{"compound": "monoclinic ZrTi2Sn2Se10", "space_group": "C2/m", "system": "isolated sheet, 2 layers", "method": "HSE06+D3(BJ)", "ionization energy [eV]": 6.1}
{"compound": "LaTlI", "system": "sheet", "method": "HISS", "ionization energy [eV]": 4.2}
{"compound": "orthorhombic Ca2GeP2", "space_group": "Cmc21", "system": "(100) slab, 3.8 Å film", "method": "PBEsol+D3(BJ)", "ionization energy [eV]": 2.9}
{"compound": "monoclinic Hf2N2O", "space_group": "P21/m", "system": "(010) slab, 3.4 Å film", "method": "DFT-LDA", "ionization energy [eV]": 5.2}